First-principles data

Compound; Space group; Functional; Transverse elastic wave velocity in the polycrystal [km/s]; Debye temperature from elastic constants [K]
AgCuGa₂S₂Te₂; C2, monoclinic; HISS; 2.164; 249.2
VMo; Cmmm; r2SCAN; 2.909; 400.4
LaYPt2; Amm2; PBEsol; 1.668; 196.9
MnReGa₂Si₂; Imma, orthorhombic; PET-OMat-S (machine-learned potential); 3.588; 498.4
Ba2C3; Pnnm; PBEsol; 1.876; 222.6
ScIn2Te2S2; Cm; PET-OMat-S (machine-learned potential); 1.581; 171.8
LuSc₃N₂O₃; Cm, monoclinic; PBEsol; 3.744; 533.1
K₂In₂SiGe₃O₁₂; P1, triclinic; PBEsol; 3.156; 443.7
Sc₄LaBi₃O₁₂; P1, triclinic; PBEsol; 2.977; 414.8
InGaAlBAs₃N; P1, triclinic; PBEsol; 3.008; 381.2
In₂PbICl₅; P1, triclinic; PBEsol; 1.052; 112.0
Ca₃CdO₄; Pm3̄m, cubic; PBEsol; 3.994; 556.4
Ca₂SnGeSe₄; P2/m, monoclinic; LDA; 2.709; 308.3
Sb2SiO5; Cmc21; PBEsol; 2.737; 381.9
KTlInNbTe₄; I222, orthorhombic; PBEsol; 0.949; 97.92
CdAu₅Ag₂; Immm, orthorhombic; MACE-MPA-0 (machine-learned potential); 1.231; 157.5